DFT results

Q: What does DFT (PBEsol) give for BaSrAg$_{2}$BiSb (space group Imm2)?
A: The calculated VBM–CBM gap is 0.0 eV.

Task: estimate the r2SCAN meta-GGA result for In$_{6}$NSb$_{2}$PAs$_{2}$ (space group Cm).
Answer: lattice parameter along the a axis 15.95 Å, cell parameter along the b axis 4.242 Å, lattice constant c 10.12 Å, ρ 5.686 g/cc, mean nearest-neighbour distance 2.508 Å and conventional-cell β 105.8 deg

Q: What does PET-OMAD-S (machine-learned potential) give for Sb$_{2}$Ga$_{3}$P$_{4}$As (space group R3m) (remark: without LO-TO splitting)?
A: The highest phonon wavenumber at q = 0 (without LO–TO splitting) is 366 cm-1.

Task: estimate the r2SCAN meta-GGA result for HfNi$_{4}$Au (space group F$\bar{4}$3m).
Answer: Poisson's ratio (Hill) 0.299, speed of sound (longitudinal, polycrystalline) 5.097 km s⁻¹, shear sound speed (polycrystalline) 2.731 km s⁻¹ and θ$_{D}$^el 388.1 K